Q: What does RPBE//rev-vdW-DF2 give for the reaction Rh(C2H4)2(Cp)* → Rh(C2H4)2* + (Cp)* on Al/Rh-terminated RhAl(110) (remark: the saddle is mainly another motion than the bond's breaking)?
A: The energy of the transition state relative to the gas-phase reactant is 1.72 eV.

Task: estimate the optB88-vdW//rev-vdW-DF2 result for the reaction Mo((CH3)3CN)2(N(CH3)2)2* → Mo((CH3)3CN)(N(CH3)2)2* + (CH3)3CN* on Mo(110) precovered with 24.0 B per nm² (1.75 nm² cell) (remark: the same calculation in rev-vdW-DF2 missed its lab check on clean surfaces' barriers; the saddle has no imaginary mode on a rigid slab; the surface itself rearranges; the search may have missed a lower arrangement of the layer; DFT didn't follow the whole path).
Answer: energy of the transition state relative to the gas-phase reactant -3.02 eV and energy of the transition state less that on the clean surface, both relative to the gas 1.22 eV